HSE06 on r²SCAN geometries predicts that 1/6[11-2](111) slip in Si (space group Fd-3m) (glide set, p = 2×10²⁰ cm⁻³) (remark: not checked against measurements) has an unstable stacking-fault energy, relaxed only along the normal of 1916 mJ/m² and a generalised stacking fault energy at complete slip, with relaxation restricted to the normal direction of 48.2 mJ/m².
LDA on r²SCAN geometries predicts that slip by 1/6[11-2] on (111) in Ir3Ta (space group Pm-3m) (between atomic planes 2.25 Å apart) (remark: not checked against measurements) has an unstable stacking-fault energy, relaxed only along the normal of 998 mJ/m² and a generalised stacking fault energy at complete slip, with relaxation restricted to the normal direction of 920 mJ/m².